Computed values

hybrid DFT (HSE06) run on C22H3 (P-1), carriers: holes finished: m_h* in the lightest direction (HSE06) = 0.07 mₑ, HSE06 hole effective mass along the heaviest direction = 3.21 mₑ, HSE06 hole DOS mass = 0.79 mₑ, assured valence-band density of states effective mass at the HSE06 level = 0.54 mₑ, hole Fermi surface complexity factor (HSE06) = 9.5, assured hole Fermi surface complexity factor (HSE06) = 5.2
DFT (r2SCAN) run on intermetallic VAg₄Au₄ (I4/mmm) finished: V/N = 17.2 Å3/atom
r2SCAN+rVV10 run on Cs2CdGeTe4 (C2/c) finished: bulk modulus = 18 GPa
DD-r2SCANH with spin-orbit coupling run on Cd₂Si₂AsP₃ (C2) finished: bandgap difference (lowest direct − fundamental, DD-r2SCANH) = 0.00 eV